compound	system	theory	remark	result
polar o-phase (Pca21) Hf0.5Zr0.5O2 (111) film with 5 layers of metal ions and vacuum on both sides	polar axis c, Hf and Zr in alternate planes, with 2 × (OH⁻ added on the positive face and H⁺ added on the negative face) per 45 Å² cell	one-shot HSE06 on r²SCAN+rVV10 orbitals and geometries	not checked against measurements; sensitive to the arrangement of H; the k-mesh can miss a band edge	Eea relative to the bulk conduction-band edge (positively polarised face) 0.66 eV; electron affinity χ of the negatively poled surface, referenced to the bulk conduction band minimum 0.61 eV
unsupported (112) nanosheet comprising 8 cationic layers of t-HfO2 (P42/nmc)	indexed on a 3.6 × 3.6 × 5.2 Å cell, with 1 × (O replaced by NH) on each face per 36 Å² cell	r²SCAN+rVV10	not checked against measurements; it may have no barrier to the lower form; sensitive to the arrangement of H; only metastable; the k-mesh can miss a band edge	mean electron affinity of the two faces 1.52 eV; calculated VBM–CBM gap (counting any surface states) 4.35 eV
c-CeO2(111) (fluorite, Fm-3m, free-standing slab, 5 cation layers)	at -2% biaxial strain, bare	one-shot HSE06 on r²SCAN+rVV10 orbitals and geometries	not checked against measurements; one-shot gaps come out too wide in this compound; the k-mesh can miss a band edge	electron affinity (EA) based on the bulk conduction band edge, averaged over the top and bottom surfaces 2.91 eV